Crystal	Symmetry	System	Method	Mean surface energy [J/m²]	Mean tensile surface stress averaged over directions [N/m]
copper sesquioxide (Cu₂O₃)	#65	(110) facet, top layer O, then O and 2 Cu and, on the other side, top layer O, then 2 Cu	r²SCAN	0.84	3.5
Li₂Ca	#227	(111) facet, top layer half a plane of Ca, then Li and, on the other side, top layer half a plane of Ca, then 3 Li	r²SCAN	0.58	0.2